Computed values

At the HSE level, V_Al^× (site 3 of 3) in Al3Ga2Sc3N8 [P3m1] (64-atom supercell) shows a mean radial shift ⟨Δr⟩ of the defect's first neighbours (negative if inward) of 0.249 Å and a displacement d_max of the most displaced host atom of 0.272 Å.
At the r²SCAN level, V_Fe^× (12-fold site) in Fe6ZrP4 [P-6m2] (33-atom supercell) shows a mean radial shift ⟨Δr⟩ of the defect's first neighbours (negative if inward) of -0.022 Å and a displacement d_max of the most displaced host atom of 0.064 Å.
According to r²SCAN, Ga_Zn^× in Ga2Zn2YSr [P-3m1] (24-atom supercell) has a mean radial shift ⟨Δr⟩ of the defect's first neighbours (negative if inward) of 0.025 Å and a displacement d_max of the most displaced host atom of 0.046 Å.
At the r²SCAN level, a neutral Zn vacancy (11-fold site) in Ir2AuZn4 [Cmmm] (28-atom cell) shows a mean radial shift ⟨Δr⟩ of the defect's first neighbours (negative if inward) of -0.039 Å and a displacement d_max of the most displaced host atom of 0.209 Å.